Computed values

rev-vdW-DF2 gives AlH(CH3)2Cl adsorbed on the Al/Co-terminated CoAl(110) surface (remark: some starts fell apart, so it may be short-lived) an intra-adsorbate Al–H bond length of 1.97 angstrom. r²SCAN+rVV10 gives the reaction imidazole → N2C3H3* + H* (by N-H scission, with the H going to the surface's N) on bare TiN(100) slab (supercell area of 1.16 nm²) a dTS(H–N) of the bond formed in the reaction of 1.29 angstrom, a dTS(N–H) of the bond cleaved in the reaction of 1.31 angstrom and a lower bound on the imaginary frequency of the transition state of 1161 cm^-1. RPBE on r²SCAN geometries gives dissolved Cu in Ta (P4_2/mnm) (remark: the same calculation in r2SCAN missed its lab check) an equilibrium interstitial diffusion activation energy Q, measured from its lowest-energy site of 3.01 eV. ωB97X-D3(BJ) predicts that gaseous SiFClBr⁺ (singlet, cation of: bromochlorofluorosilyl radical) has a harmonic vibrational frequency of mode 1 of 6 (ascending order) of 162 cm^-1, a harmonic vibrational frequency of mode 2 of 6 (ascending order) of 243 cm^-1, a harmonic vibrational frequency of mode 3 of 6 (ascending order) of 265 cm^-1, a harmonic vibrational frequency of mode 4 of 6 (ascending order) of 448 cm^-1, a harmonic vibrational frequency of mode 5 of 6 (ascending order) of 751 cm^-1 and a harmonic vibrational frequency of mode 6 of 6 (ascending order) of 1058 cm^-1. RPBE//r²SCAN+rVV10 predicts that the reaction O-H* + O-SiH3* → (O)2SiH2* + H2 (later ligand exchange; following O-H* + SiH3(NiPr2) → O-SiH3* + HNiPr2; the grafted Si is bonded to one O of the surface) on hydroxylated α-Al2O3(0001), with 15.3 bridging OH per nm² (1.37 nm² cell) (remark: r2SCAN+rVV10 missed its lab check on barriers) has a forward activation energy of 1.41 eV and a reverse barrier height with respect to the products in their adsorbed state of 1.82 eV. RPBE at r²SCAN's lattice gives the C–C complex (C_Si–C_Si) in beta-Si3N4 (charge -4, C1 but nearly Cs symmetry, local vibrational mode: the 3rd highest of 5 found about its light atoms) (remark: the structure may be metastable in r2SCAN; further local modes may be missing; may lie within the host's longitudinal optical band) a harmonic wavenumber ν̃ of 1160 cm^-1. LAK on r²SCAN geometries predicts that a metal with a share of the trapped electrons at an O vacancy holding one H (charge -1; with two electrons trapped on metals) in amorphous gallium-zinc oxide (1:5 Ga:Zn) (remark: such values missed their lab check; a learned potential made the glass; some sites may ionize in a larger cell; most sites are probably less stable than at charge +1) has a mean absolute ⁶⁷Zn quadrupolar coupling constant C_Q over 9 sites where that atom is Zn of 25.8 MHz, a ⁶⁷Zn NMR quadrupolar coupling magnitude abs(C_Q), lowest of 9 Zn sites of 9.8 MHz, a 9-site maximum of the magnitude of C_Q = eQV_zz/h for Zn-67 where the atom in question is Zn of 47.4 MHz and a ⁶⁷Zn C_Q magnitude std. dev. (1σ, 9 Zn sites) of 13.8 MHz. r²SCAN+rVV10 gives Hf0.5Zr0.5O2:Al (Pca2₁, 6.25% cation-site substitution, 1.56% of O sites vacant for charge balance) (polar-phase (111) in-plane lattice, ε∥ = -1%, this phase in its lowest-energy epitaxial orientation, single quasirandom Hf15Zr15Al2O63 supercell) (remark: not checked against measurements) a computed bandgap energy (counting any defect levels) of 4.11 eV. r²SCAN+rVV10 in VASP gives VOCl3 adsorbed on bare Cu(111) (coverage 1.14 per nm², intact) (remark: this method missed its lab check) an energy of adsorption, negative when adsorption is favorable of -1.85 eV. r²SCAN ΔSCF predicts that C on O's site next to C on O's site in monoclinic HfO2 (P21/c) (charge 0, on the O site with 4 Hf at 2.14 to 2.25 Å and the O site with 3 Hf at 2.04 to 2.14 Å, atom: C with 1 C at 1.39 Å and 3 Hf at 2.16 to 2.39 Å, part of the defect) (remark: such values missed their lab check) has a C 1s BE shift referenced to the C_i defect with charge +4 of -9.08 eV, an initial-state C 1s binding-energy shift with respect to the C interstitial with charge +4 of -7.77 eV and a C 1s XPS shift due to final-state effects (referenced to interstitial carbon in the +4 charge state) of -1.31 eV. optB88-vdW//rev-vdW-DF2 gives NHNH* → 2 NH* on Mo(111) (remark: not checked against measurements) a reaction energy relative to isolated adsorbed species, without coadsorbate interactions of -2.03 eV. r²SCAN ΔSCF on r²SCAN+rVV10 geometries predicts that a surface Rh atom (bonded to H and 9 Rh; level with the adsorbate-free surface's top heavy atom) beside reacted Ta(NMe2)5 (split into C8H24N4Ta (on Rh) and C2H6N (on Rh)) on clean Rh(111) (surface coverage 1.01 nm⁻²) (remark: its lab check passed, but had no case like this; other products may be lower) has an EB(Rh 3d5/2) (EF = 0, calibrated to one experimental line) of 306.85 eV, a Rh 3d5/2 binding energy shift relative to the substrate peak of -0.37 eV, an initial-state component of the Rh 3d5/2 binding energy shift with respect to the substrate line of -0.44 eV and a ΔBE_final(Rh 3d5/2) vs. substrate peak of 0.07 eV. transition-state theory on optB88-vdW//r²SCAN+rVV10 gives the reaction Ru(EtCp)2 → C14H17Ru* + H* (by C-H scission; Ru(EtCp)2 = bis(ethylcyclopentadienyl)ruthenium) at a full inhibitor layer of hexanethiol (bound by HexSH → C6H13S* + ½ H2; 5.7 per nm²), less one molecule per cell, on clean Ru(0001) (1.57 nm² supercell, gas pressure 10 Pa) (remark: not checked against measurements; assumes that the H is carried off; with estimated vibrations) a log10 of the site-normalised net rate (s⁻¹) at 150 °C, parallel reactions not considered of -11.3, a log10 of the site-normalised net rate (s⁻¹) at 250 °C, parallel reactions not considered of -9.5 and a log10 of the site-normalised net rate (s⁻¹) at 350 °C, parallel reactions not considered of -8.2. ωB97M-V//r²SCAN+rVV10 gives the etch step (*Ge)2(*GeH)SiH + HCl(g) → (*Ge)(*GeH)SiHCl + *GeH (HCl breaking the Si-Ge back bond; Ge in place of three of the site's Si neighbours) on H-terminated Si(100)-(2×1), one H per dimer atom (cell area 1.18 nm²) (remark: not checked against measurements) an E_ads of the reactant prior to reaction (more negative = stronger binding) of -0.19 eV and a ΔE_rxn (separated reactants → product, most favourable site found) of -0.14 eV. scalar-relativistic ωB97M-V predicts that an isolated pair of neutral La and Pt atoms (lowest electronic state found, spin-unrestricted) (remark: unlike r2SCAN's) has a net number of unpaired spins at a separation of 0.7 Å of 3. r²SCAN predicts that Ga-doped SiGe (F-43m, 2.2×10²⁰ cm⁻³, 0.926% of Ge sites substituted) (ordered alloy, periodic dopants in charge state q = 0, undoped lattice parameters from r2SCAN, w/o SOC) (remark: not checked against measurements) has an EV − EF (undoped host with the same number of holes in jellium) of 0.137 eV. harmonic transition-state theory on rev-vdW-DF2 predicts that the dissociation of adsorbed CH3C(CH2)CH3 into adsorbed CH3C(CH)CH3 and H on Mo/N-terminated β-Mo2N(001) (remark: this method missed its lab check on barriers) has a base-10 logarithm of the forward reaction rate constant in s⁻¹ at 200 °C of 8.4, a base-10 logarithm of the forward reaction rate constant in s⁻¹ at 300 °C of 9.1, a base-10 logarithm of the forward reaction rate constant in s⁻¹ at 400 °C of 9.6, a log10 kb (s⁻¹ per site, unit coverages) at 300 °C of 7.3 and a log10 of the reactive sticking coefficient at 300 °C of 0.0. r²SCAN gives an O atom (bonded to 1 In and 2 Ga at 1.79 to 2.08 Å) in low-density a-InGaZnO4 model with ρ = 4.75 g·cm⁻³ (pristine, quenched model 4) (remark: such values missed their lab check; a learned potential made the glass) an oxygen-17 quadrupolar coupling C_Q of 5.54 MHz and a quadrupole asymmetry parameter η of 0.50. HSE06 on r²SCAN+rVV10 geometries predicts that t-phase ZrO2 (P42/nmc) with 3.12% Cd (cation-site basis) and 1.56% compensating O vacancies (O-site basis) (relaxed lattice parameters and positions (zero stress), one Zr31CdO63 SQS, no configurational averaging) (remark: not checked against measurements) has a highest occupied electronic level measured from that of the polar Pca2_1 structure, with energies lined up at the anions of -0.05 eV and a lowest unoccupied level relative to that of the polar Pca21 phase, aligned at the anions of 0.45 eV. optB88-vdW//rev-vdW-DF2 gives the reaction NbCl5(g) + 13/4 SiH3N(CH3)2(g) → NbSi2(s) + 5/4 SiCl4(g) + 13/4 CH3NCH2(g) + 13/2 H2(g) (remark: this method missed its lab check, putting depositions too far uphill) an electronic energy change of the reaction, ΔE of 2.96 eV, a Gibbs reaction energy at 200 °C, all gases at 1 bar each of -1.52 eV, a Gibbs reaction energy at 300 °C, all gases at 1 bar each of -2.30 eV and a Gibbs reaction energy at 400 °C, all gases at 1 bar each of -3.08 eV. rev-vdW-DF2 predicts that the reaction CH3C(CH)N* → CH2C(CH)N* + H* on Si-terminated hexagonal MoSi2(10-11) (remark: this method missed its lab check) has an energy barrier for the surface reaction from the adsorbed initial state of 0.97 eV. r²SCAN+rVV10 predicts that the reaction H* → H(g) (desorption of a radical) at a surface Si atom on H-covered 3C-SiC(001)-2×1 (1.52 nm² cell) has a length of the Si-H bond before it breaks of 1.49 Å. r²SCAN+rVV10 predicts that w-Al0.67Sc0.33N:La with La at 16.7% of cation sites (relaxed lattice parameters and positions (zero stress), one Al24Sc16La8N48 SQS, no configurational averaging) (remark: this method missed its lab check) has a kt2 (electromechanical coupling) of 13.0 %. rev-vdW-DF2 gives the (103) surface of NbAl3 (I4/mmm) (outer planes as cut: Al/Al/Nb/Al at depths of 0.0/0.6/1.2/1.7 Å, axes: 3.8 × 3.8 × 8.6 Å) (remark: not checked against measurements) a surface formation energy (at mid-range chemical potentials) of 2.13 J/m², a surface formation energy (Al-poor limit) of 2.21 J/m² and a surface formation energy (Al-rich limit) of 2.06 J/m². RPBE + dilute-defect thermodynamics gives interstitial V in VSi2 (P6222) (in an open site, not as a dumbbell, lowest such form found) (remark: not checked against measurements) an Arrhenius formation energy at 300 °C at exact stoichiometry of 5.33 eV, an effective formation energy at 300 °C with 0.2 at.% excess Si of 7.25 eV and an effective formation energy at 300 °C with 0.2 at.% excess V of 4.05 eV. r²SCAN gives Be substituting for Ga (Be_Ga) in β-Ga2O3 (charge -1, on the Ga site with 4 O at 1.84 to 1.87 Å, atom: Ga with 4 O at 1.83 to 1.87 Å, 2.9 Å from the defect) a ground-state Bader charge of Ga of 1.91 e and a change in Ga Bader charge relative to the perfect crystal of 0.00 e. r²SCAN with a full core hole gives an O atom (neighbours Ga at 1.90 Å (which has 5 O), In at 2.10 Å (6 O), Zn at 2.11 Å (4 O), Zn at 2.20 Å (4 O); 2.79 Å from the defect) at an O vacancy (charge 0; the missing O was bonded to 1 Ga and 3 Zn; nearest metals Zn at 1.5 Å, Ga at 1.6 Å, Zn at 2.2 Å, Zn at 2.6 Å and Zn at 2.8 Å) in amorphous indium gallium zinc oxide with an atomic ratio of In:Ga:Zn = 1:1:4 (remark: such values missed their lab check; a learned potential made the glass; includes a lasting rearrangement of the glass) a shift in the O K-edge absorption threshold with respect to the same atom without the defect of -0.11 eV and an O K-edge XAS centroid shift vs. the same atom in the defect-free structure of -0.25 eV. optB88-vdW//rev-vdW-DF2 gives CH3CH2CH3 adsorbed on the Co/Si-terminated CoSi(100) surface (remark: the same calculation in rev-vdW-DF2 missed its lab check on binding energies) a G_ads (harmonic), 10 Pa, 200 °C of 0.53 eV, a G_ads (harmonic), 10 Pa, 300 °C of 0.75 eV and a G_ads (harmonic), 10 Pa, 400 °C of 0.96 eV. LAK on r²SCAN geometries predicts that an In atom (bonded to 6 O; 3.82 Å from the defect) at interstitial H (charge -1; as a hydroxyl; nearest metals In at 2.4 Å, In at 2.5 Å, In at 2.6 Å, In at 2.8 Å and In at 3.1 Å) in amorphous In2O3 (remark: such values missed their lab check, which had only other elements; a learned potential made the glass; the structure isn't a minimum in HSE06; metals trap two of the electrons, and in HSE06 such forms are almost never as stable as charge +1; includes a lasting rearrangement of the glass) has a ¹¹⁵In quadrupolar coupling constant C_Q of 173 MHz. GGA-PBEsol predicts that cleavage through a sheet of V on Co sites in the (0001) plane of Co (P6_3/mmc) (1 V per 4 primitive in-plane unit cells (planar density 4.78 × 10¹⁴ cm⁻²), electrically neutral cell, cleaved between layers initially 1.98 Å apart, V on the relaxed fracture surface) has a vacuum work function (of the face with V) of 5.07 eV. ωB97M-V/SMD//B3LYP-D4 with no outer waters predicts that the aqueous conversion of [Mg(C2O4)(H2O)4] (octahedral, singlet, ligand bound by 2 carboxyl O) to [Mg(C2O4)(H2O)3] (trigonal bipyramidal, singlet, ligand bound by 2 carboxyl O) (balanced by liquid water; ligand, in any protonation state: oxalate) (remark: not checked against measurements) has a standard Gibbs free energy change at 25 °C of 13.1 kJ mol⁻¹. r²SCAN+rVV10 predicts that HfO2 in the tetragonal P42/nmc phase with 3.12% silicon and 3.12% tin substitution on the cation sublattice (relaxed lattice parameters and positions (zero stress), one Hf30SiSnO64 SQS, no configurational averaging) (remark: the tetragonal cell is distorted, and is tetragonal only on average) has an effective coordination of O atoms of 3.2 and a mean bond length at O sites of 2.098 angstrom.